PTO (space group P21/m) was studied in DFT-r2SCAN, where its density-of-states mass of conduction electrons equals 2.9 mₑ, its conduction band effective density of states N_c at 300 K equals 1.3e+20 per cm³, its energy difference between the first and second conduction bands equals 0.00 eV, its m_h* equals 2.5 mₑ, its density of states effective mass of holes equals 2.8 mₑ and its effective DOS N_v (T = 300 K) equals 1.2e+20 per cm³. AgBaP (space group I41md) was studied in r2SCAN+rVV10, where its density-of-states mass of conduction electrons equals 0.12 mₑ, its conduction band effective density of states N_c at 300 K equals 1e+18 per cm³, its energy difference between the first and second conduction bands equals 1.17 eV, its m_h* equals 0.46 mₑ, its density of states effective mass of holes equals 2.6 mₑ and its effective DOS N_v (T = 300 K) equals 1e+20 per cm³. C12H28N4O2P2 (space group P-1) was studied in r2SCAN+rVV10, where its density-of-states mass of conduction electrons equals 11 mₑ, its conduction band effective density of states N_c at 300 K equals 9.3e+20 per cm³, its energy difference between the first and second conduction bands equals 1.52 eV, its m_h* equals 2.8 mₑ, its density of states effective mass of holes equals 3.3 mₑ and its effective DOS N_v (T = 300 K) equals 1.5e+20 per cm³. Within r2SCAN+U, AuCrF6 (space group R-3) is found to have a density-of-states mass of conduction electrons of 18 mₑ, a conduction band effective density of states N_c at 300 K of 1.9e+21 per cm³, an energy separation to the next conduction band of the same spin of 0.00 eV, an opposite-spin CB edge relative to the overall CB minimum of 3.17 eV, a m_h* of 5.0 mₑ and a density of states effective mass of holes of 12 mₑ.